Computed values

Calculations on the (V_O + Hf_Si) complex in alpha-quartz silica (space group P3221, #154) (charge +2, atom: Hf with 6 O at 1.88 to 2.59 Å, part of the defect) with r2SCAN ΔSCF (remark: such values missed their lab check, which had only other elements; the frozen core may make Hf's shifts 10 to 20% too large) yield a final-state contribution to the Hf 4f core-level shift relative to Hf on the Si site in charge state 0 of -0.11 eV.